HfPdCuIn [F-43m] by LDA (VWN) → electronic DOS in a window of about ±0.2 eV centered on the Fermi energy 0.394 states/eV per atom, ⟨vF⟩ 5.146 10⁵ m/s